First-principles data

interface between MoZn and HfSiO₄ by r2SCAN (remark: a learned potential made the glass) => metal work function after separation from the dielectric 4.022 eV, rigid work of separation 0.673 J/m2
interface between SnTi and HfSiO₄ by r2SCAN (remark: a learned potential made the glass) => metal work function after separation from the dielectric 4.235 eV, rigid work of separation 0.636 J/m2
crystalline Mo3AlN4 on amorphous HfO2 with 2 O/nm² between them by r2SCAN (remark: a learned potential made the glass) => metal work function after separation from the dielectric 4.878 eV, rigid work of separation 3.832 J/m2
interface between crystalline TaTi and ZrO₂, interfacial oxygen 2 nm⁻² by r2SCAN (remark: a learned potential made the glass) => metal work function after separation from the dielectric 4.291 eV, rigid work of separation 4.174 J/m2
interface between crystalline TaVN₂ and HfO₂, interfacial oxygen 7 nm⁻² by r2SCAN (remark: a learned potential made the glass) => metal work function after separation from the dielectric 6.684 eV
interface between OsY and Al₂O₃ by r2SCAN (remark: a learned potential made the glass) => metal work function after separation from the dielectric 2.821 eV, rigid work of separation 2.688 J/m2
interface between crystalline Zr₃NbN₄ and HfSiO₄, interfacial oxygen 4.5 nm⁻² by r2SCAN (remark: a learned potential made the glass) => metal work function after separation from the dielectric 4.881 eV
crystalline ZrN on amorphous HfO2 with 4.5 O/nm² between them by r2SCAN (remark: a learned potential made the glass) => metal work function after separation from the dielectric 5.169 eV
interface between crystalline PtTa and ZrO₂, interfacial oxygen 4.5 nm⁻² by r2SCAN (remark: a learned potential made the glass) => metal work function after separation from the dielectric 5.744 eV, rigid work of separation 4.221 J/m2
interface between La₃Co and HfO₂ by r2SCAN (remark: a learned potential made the glass) => metal work function after separation from the dielectric 2.674 eV
interface between crystalline Ti₃VN₄ and HfO₂ by r2SCAN (remark: a learned potential made the glass) => metal work function after separation from the dielectric 2.841 eV, rigid work of separation 1.753 J/m2
interface between crystalline Nb₃Ir and HfSiO₄, interfacial oxygen 7 nm⁻² by r2SCAN (remark: a learned potential made the glass) => metal work function after separation from the dielectric 4.889 eV, rigid work of separation 2.127 J/m2
interface between crystalline HfTaN₂ and HfO₂ by r2SCAN (remark: a learned potential made the glass) => metal work function after separation from the dielectric 4.482 eV, rigid work of separation 1.435 J/m2
interface between Ir₃Sr and HfO₂ by r2SCAN (remark: a learned potential made the glass) => metal work function after separation from the dielectric 2.561 eV, rigid work of separation 2.302 J/m2
interface between Cd₃Al and HfO₂ by r2SCAN (remark: a learned potential made the glass) => metal work function after separation from the dielectric 3.993 eV, rigid work of separation 1.014 J/m2
interface between crystalline HfZrC₂ and Al₂O₃ by r2SCAN (remark: a learned potential made the glass) => metal work function after separation from the dielectric 3.955 eV, rigid work of separation 1.638 J/m2
interface between Fe₃Ru and HfO₂ by r2SCAN (remark: a learned potential made the glass) => metal work function after separation from the dielectric 4.245 eV, rigid work of separation 2.221 J/m2
interface between crystalline Nb₃Pb and Al₂O₃, interfacial oxygen 2 nm⁻² by r2SCAN (remark: a learned potential made the glass) => metal work function after separation from the dielectric 4.377 eV, rigid work of separation 1.911 J/m2
crystalline Nb3TaC4 on amorphous HfO2 with 4.5 O/nm² between them by r2SCAN (remark: a learned potential made the glass) => metal work function after separation from the dielectric 5.147 eV
interface between crystalline Ir₃Pt and ZrO₂, interfacial oxygen 4.5 nm⁻² by r2SCAN (remark: a learned potential made the glass) => metal work function after separation from the dielectric 6.295 eV, rigid work of separation 1.683 J/m2
interface between largely disordered SrTi and ZrO₂ by r2SCAN (remark: a learned potential made the glass) => metal work function after separation from the dielectric 2.741 eV, rigid work of separation 3.944 J/m2
interface between crystalline Nb₃Pd and HfO₂ by r2SCAN (remark: a learned potential made the glass) => metal work function after separation from the dielectric 4.231 eV, rigid work of separation 2.954 J/m2
interface between crystalline Nb₃ZrN₄ and HfO₂, interfacial oxygen 4.5 nm⁻² by r2SCAN (remark: a learned potential made the glass) => metal work function after separation from the dielectric 5.894 eV
interface between crystalline MoW and ZrO₂, interfacial oxygen 2 nm⁻² by r2SCAN (remark: a learned potential made the glass) => metal work function after separation from the dielectric 4.854 eV, rigid work of separation 3.761 J/m2
Sc3Os on amorphous ZrO2 by r2SCAN (remark: a learned potential made the glass) => metal work function after separation from the dielectric 3.094 eV, rigid work of separation 4.196 J/m2
interface between crystalline W₃Tc and Al₂O₃ by r2SCAN (remark: a learned potential made the glass) => metal work function after separation from the dielectric 4.847 eV, rigid work of separation 2.275 J/m2
interface between crystalline Pd and ZrO₂, interfacial oxygen 4.5 nm⁻² by r2SCAN (remark: a learned potential made the glass) => metal work function after separation from the dielectric 6.256 eV, rigid work of separation 1.942 J/m2
interface between AlTi and HfO₂ by r2SCAN (remark: a learned potential made the glass) => metal work function after separation from the dielectric 3.808 eV, rigid work of separation 2.503 J/m2
AgNb on amorphous Al2O3 by r2SCAN (remark: a learned potential made the glass) => metal work function after separation from the dielectric 3.930 eV, rigid work of separation 0.626 J/m2
interface between crystalline HfWN₂ and HfSiO₄ by r2SCAN (remark: a learned potential made the glass) => metal work function after separation from the dielectric 4.576 eV, rigid work of separation 0.780 J/m2
interface between crystalline W₃TiN₄ and Al₂O₃ by r2SCAN (remark: a learned potential made the glass) => metal work function after separation from the dielectric 4.889 eV, rigid work of separation 1.342 J/m2
interface between Mo₃Hf and ZrO₂ by r2SCAN (remark: a learned potential made the glass) => metal work function after separation from the dielectric 3.854 eV, rigid work of separation 3.452 J/m2